Simulation summary

CsCrP2O2Se4S (C2) by r2SCAN+rVV10 -> volume 24.2 Å³ per atom